First-principles data

According to SevenNet-l3i5 (machine-learned potential), KLiMoCl6 (F-43m) has an E_f of -1.28 eV/atom.
According to MACE-MPA-0 (machine-learned potential), CrTa (Cmmm, No. 65) has an E_f of 0.13 eV/atom.
At the GGA-PBEsol level, CdIn2Se4 (I-42m) (remark: doubtful: it includes the strain energy of another functional's geometry) shows an E_f of -0.52 eV/atom.
At the DFT-LDA level, MgCdAlGa3O8 (R3m) shows an E_f of -2.33 eV/atom.
According to DFT-LDA, Ru3Ga (Fm-3m) (remark: doubtful: it includes the strain energy of another functional's geometry) has an E_f of 0.15 eV/atom.
At the RPBE level, Ca₂GeO₄ (P2₁/c, No. 14) (remark: doubtful: it includes the strain energy of another functional's geometry) shows an E_f of -2.35 eV/atom.
At the MACE-MPA-0 (machine-learned potential) level, PdRuOs₄ (Cmme, No. 67) shows an E_f of 0.59 eV/atom.
At the r2SCAN+SOC level, Zr₃Mo₃Bi₂ (R32, No. 155) (remark: doubtful: it includes the strain energy of another functional's geometry) shows an E_f of 0.06 eV/atom.